crystal	symmetry	method	remark	ΔH_mix relative to Sn2Si3 (Cm) and C2Si3 (Cm) [meV atom⁻¹]
Sn3CSi6	Cm, No. 8	hybrid DFT (HSE06)	doubtful: the cell and its end members may not have kept one structure	12.46